Simulation summary

| compound | system | functional | Si-Si bond distance (bond to the leaving group) [angstrom] | new Si–O bond length [angstrom] | angle θ between the newly formed bond and the bond to the leaving group (LG) [degrees] |
|---|---|---|---|---|---|
| second intermediate in the aqueous cleavage of the Si-Si bond of SiH(SiH3)2-SiH3 (a cluster model of silicon) by water (helped by F⁻) | 3 further explicit waters, etchant at 1 mol/L, associative path; at this point: with the bond broken and a new group on the center | B3LYP-D4/C-PCM | 4.072 | 1.674 | 47 |